Crystal  System  Theory  Remark  d_avg(N–host) for the bonds of top-layer N [Å]
clean GaSb (110) facet  reaction N (adatom) + Sb (top layer) → N (top layer) + Sb (adatom) (incorporation of an adatom), 1.58 nm² cell  r²SCAN+rVV10  includes a rearrangement of the surface  1.88